First-principles data

compound	functional	remark	result
a-SiO2/(Dy,Tl)Ox/a-HfO2 (Dy:Tl = 75:25 in the interlayer)	r2SCAN meta-GGA	a learned potential made the glass	gate threshold voltage shift -0.504 V; added thickness 2.56 Å; formation energy E_f per cation (crystalline oxide reference) -0.243 eV
Sc2O3 (100) grown on ferroelectric orthorhombic ZrO2 (100)	r²SCAN+rVV10	-	work per unit area to separate the interface into two free surfaces 1.80 J/m2; shortest distance across the interface 2.09 Å; interface dipole (ID) -0.228 eV
InSb (110)/La2SiO5 (010)	r²SCAN+rVV10 with HSE06 band edges	-	VBO (InSb − La2SiO5) 3.66 eV; CBO (InSb − La2SiO5) -2.50 eV
I-42d AgInS2(103) on Cm ScAl3N4(010) [wurtzite (11-20)]	r²SCAN+rVV10 with HSE06 band edges	-	VBO (AgInS2 − ScAl3N4) 1.31 eV; CBO (AgInS2 − ScAl3N4) -2.28 eV
monolayer PtTeS stacked on monolayer Mo0.75W0.25Te2	r²SCAN+rVV10 with HSE06 band edges	unreliable, as it has next to no gap	CBO (PtTeS − Mo0.75W0.25Te2) -1.08 eV
Ba3P4 (110)/CdSnAs2 (100)	r²SCAN+rVV10 with HSE06 band edges	-	VBO (Ba3P4 − CdSnAs2) -0.168 eV; CBO (Ba3P4 − CdSnAs2) 0.712 eV
As2S3 (010) grown on PbSe (111)	r²SCAN+rVV10	-	work per unit area to separate the interface into two free surfaces 0.260 J/m2; shortest distance across the interface 3.21 Å; interface dipole (ID) 0.00706 eV
Fd-3m ZnGa2O4(100) on I-42d CdSnAs2(100)	r²SCAN+rVV10 with HSE06 band edges	-	VBO (ZnGa2O4 − CdSnAs2) -2.98 eV; CBO (ZnGa2O4 − CdSnAs2) 1.25 eV
Pnma InSbS3(001) on P4mm BaTiO3(210)	r²SCAN+rVV10 with HSE06 band edges	-	VBO (InSbS3 − BaTiO3) 1.43 eV; CBO (InSbS3 − BaTiO3) 0.300 eV
SrH2 (011) grown on cubic CdSe (110)	r²SCAN+rVV10	-	work per unit area to separate the interface into two free surfaces 1.15 J/m2; shortest distance across the interface 1.89 Å; interface dipole (ID) -1.56 eV
MoSi2N4 monolayer/Os (10-10)	r²SCAN+rVV10 with HSE06 band edges	this method failed a lab check: a barrier's change between two contacts, against spectra	barrier height ΦBn 0.515 eV; barrier height ΦBp 1.86 eV
TiSi2 (111) [Fddd]/monoclinic HfO2 (11-1) contact	r²SCAN+rVV10 with HSE06 band edges	this method failed a lab check: a barrier's change between two metals on one substrate	barrier height ΦBn 1.34 eV; barrier height ΦBp 4.33 eV